Computed values

Formula	Space group	Theory	Energy of formation [eV/atom]
SrAl3B	Cmmm	r2SCAN meta-GGA	-0.3
SrFe4O7	P-31m	r2SCAN+U	-1.8
Ni2Pt3	Immm, no. 71	r2SCAN meta-GGA	-0.1
Gd3Lu5O12	R-3, no. 148	r2SCAN meta-GGA	-3.8